compound & space group & system & theory & remark & result & experiment \\
\hline
YClBr2 & C2/m & - & HSE12s & - & calculated band gap 5.1 eV & - \\
Mo3N2 & R-3m & (10-11) surface, 4.9 Å film & HSE12s & - & work function 4.5 eV & - \\
Ba₃CrO₅ & I4/mcm, No. 140 & V_Cr⁰, 36-atom simulation cell & PBE0 & - & calculated gap between filled and empty levels 1.475 eV; net spin moment of the cell 2 μB; largest spin moment on one atom 0.838 μB & - \\
FrTlCl3 & R-3 & Ga substituting for Tl (site 1 of 2), 1 in 6 & DFT-PBEsol & doubtful & lattice constant c 18.79 Å & - \\
TaNi₄Ga(010) surface & C2/m, No. 12 & thickness t = 15.5 Å & r2SCAN+rVV10 & doubtful: it includes the strain energy of another functional's geometry & surface energy 2.9 J/m2 & - \\
Pt₃Ga & - & slab cut parallel to the (101) plane, about 9 Å thick, with cobalt in place of the outermost platinum & PBEsol+DMFT & - & largest lasting moment of a d shell in the paramagnet 1.756 μB; largest instantaneous moment of a d shell 1.927 μB & - \\
Sr3V2O8 & R-3m & Cu substituting for V, 1 in 4 & DFT (LDA) & doubtful: the moment doesn't fit the electron count, so bands are partly filled on this k-mesh & net spin moment of the cell 1.792 μB; largest spin moment on one atom 0.585 μB & - \\
RbAcIn₂Br₆ & R3, No. 146 & Zn_In (site 1 of 2), sublattice concentration 1/6 & TASK & - & net spin moment of the cell 1 μB; largest spin moment on one atom 0.448 μB & - \\
ordered Cd₂SnSe₀.₅S₃.₅ & Pm, No. 6 & - & DFT-HSE06 & - & energy of mixing from Cd2SnSe4 and Cd2SnS4 in the I-42m structure 1.379 meV/atom & - \\
In2Ge2O7 & I41/amd & Te substituting for In, 1 in 8 & DFT-r2SCAN & - & calculated widest gap near the Fermi level 2.223 eV; calculated gap between filled and empty levels 0.000 eV & undoped In2Ge2O7 (C2/m): band gap 4.43 eV \\
GdHg & Pm-3m & - & PBEsol+SOC & - & density of states within about 0.2 eV of the Fermi level 1.569 states/eV per atom; largest spin moment on one atom 6.855 μB; largest orbital moment on one atom, in size 0.087 μB & - \\
HfMn₃Pt₁₂ & P4/mmm, No. 123 & - & DFT-PBEsol & - & density of states within about 0.4 eV of the Fermi level 0.716 states/eV per atom; spin polarisation near the Fermi level 31.75 %; largest spin moment on one atom 3.838 μB & - \\
CaZnO₂ & P3₁21, No. 152 & Ag_Zn, sublattice concentration 1/9 & DFT-PBEsol & - & substitution energy 3.4 eV & - \\
Chevrel-phase NpMo₆Se₈ & - & - & DFT-HSE06 & - & largest spin moment on one atom 3.329 μB & - \\
YNiCuZn & R3m & neutral Y-on-Cu antisite, 32-atom cell, from the pure elements & DFT-HSE06 & doubtful: it includes the strain energy of another functional's geometry & formation energy 1.5 eV & - \\
In₂SSeTe & Cm, No. 8 & 2D sheet, layer count 3 & rev-vdW-DF2 & - & density of states within about 0.2 eV of the Fermi level 0.159 states/eV per atom & - \\
FeRh₂In(110) surface & Fm3̄m, No. 225 & thickness t = 6.5 Å & DFT-PBEsol & - & surface energy 1.8 J/m2 & - \\
α-quartz GeO₂ & P3₁21, No. 152 & Fe_Ge, sublattice concentration 1/9 & DFT-HSE06 & - & lattice constant a 5.079 Å; lattice constant c 5.742 Å; mean distance from the doped site to its 4 nearest neighbours 1.762 Å; change in volume per atom 1.601 % & - \\
CrRh₂Te₄(110) surface & C2/m, No. 12 & thickness t = 3.8 Å & DFT-PBEsol & - & work function 4.4 eV & - \\
Ni₅InTe & P4/mmm, No. 123 & - & rev-vdW-DF2 & - & density of states within about 0.4 eV of the Fermi level 0.619 states/eV per atom & - \\
HfTi₆SiC₄ & P6̄m2, No. 187 & V_Ti⁰ (site 2 of 3), 48-atom supercell, referenced to the pure elements & DFT-HSE06 & doubtful: it includes the strain energy of another functional's geometry & formation energy 5.1 eV & - \\
Ba2ZnS3 & Pnma & neutral Ba vacancy (10-fold site), 48-atom cell, from the pure elements & r2SCAN+rVV10 & doubtful: it includes the strain energy of another functional's geometry & formation energy 8.0 eV & - \\
MgCd₂Te₃(010) surface & Cc, No. 9 & thickness t = 20.6 Å & rMS-RPBEl & - & ionization potential 5.4 eV & - \\
ordered Mg₀.₅Zn₀.₅Ga₃ & P4/mmm, No. 123 & V_Ga⁰ (next to 8 Ga and 4 Mg), 32-atom supercell, referenced to the pure elements & DFT-HSE06 & doubtful: it includes the strain energy of another functional's geometry & formation energy 0.0 eV & - \\